compound; symmetry; case; method; remark; lowest eigenvalue of the elastic dipole tensor in charge state 0 (positive for lattice expansion) [eV]; intermediate eigenvalue of the elastic dipole tensor in charge state 0 (positive for lattice expansion) [eV]; largest eigenvalue of the defect force-dipole tensor at charge 0 (positive when the defect expands the lattice) [eV]
β-Si3N4; P63/m; interstitial Ge, in the lowest form on its migration path; HSE06 hybrid DFT; not checked against measurements; 3.1; 9.6; 9.6